DFT results

We ran r2SCAN, with a whole hole on K16CoMo7O32 (Pm) (element: Co, hole: whole) and found that its first inflection of the Co K edge with a whole hole is 7718.8 eV, its first peak of the Co K edge with a whole hole is 7719.4 eV, its cross-section at the first peak of the Co K edge with a whole hole is 0.0234 Mb and its tallest peak of the Co K edge with a whole hole is 7747.3 eV.